[PBEsol] IrKTe2 (P63/mmc): electron band mass = 0.24 mₑ